DFT results

1. (101) surface of α-cristobalite SiO2 with a single-silanol density of 4.9 nm⁻², Ta atom (in C6H18N3Ta; bonded to 3 N, and to O of the surface) of the adsorbed product of the step O-Ta(NMe2)4* + H → O-Ta(NMe2)3* + HNMe2 (earlier: Ta(NMe2)5 binds at O-H and loses NMe2 as HNMe2), adsorbate coverage of 0.61 per nm²: r2SCAN+rVV10 (remark: the product may have lower forms) d_min(Ta–N) 1.97 angstrom, longest Ta–N bond 2.04 angstrom, distance from adsorbate Ta to the bonded surface O atom 1.93 angstrom, height along the surface normal, measured from the adsorbate-free slab's topmost heavy atom 1.8 angstrom
2. bare cubic TaN(100), distorted, surface Ta atom (bonded to 4 N, and to Cl of the adsorbate; 0.1 Å above the adsorbate-free surface's top heavy atom) beside reacted SiCl2 (split into ClSi (on N and Ta) and Cl (on Ta)), coverage 0.65 per nm²: r2SCAN+rVV10 (remark: the thin slab distorts; the surface is metastable, as it has a lower form; includes a rearrangement of the slab; other products may be lower) d_min(Ta–N) 2.01 angstrom, longest Ta–N bond 2.27 angstrom, surface–adsorbate Ta–Cl bond length 2.62 angstrom
3. pristine Cu(111), Ta atom (in C8H24N4Ta; bonded to 4 N, and to Cu of the surface) of the adsorbed product of the step Ta(NMe2)5 → Ta(NMe2)4* + NMe2*, adsorbate coverage of 1.14 per nm²: r2SCAN+rVV10 (remark: the product may have lower forms) d_min(Ta–N) 1.95 angstrom, longest Ta–N bond 2.01 angstrom, distance from adsorbate Ta to the bonded surface Cu atom 3.39 angstrom, height along the surface normal, measured from the adsorbate-free slab's topmost heavy atom 3.5 angstrom